## O vacancy plus N close to the interface between monoclinic-phase HfO₂(001) and amorphous SiO₂, at a depth of 0.8 Å in monoclinic HfO₂ from interface 2
TASK results
remark: one site in one model; includes a wider rearrangement of the stack; the same calculation in HSE06 missed its lab check
defect level (+3/+2) measured from the valence band edge of monoclinic HfO₂: 1.16 eV
defect level (+2/+1) measured from the valence band edge of monoclinic HfO₂: 1.68 eV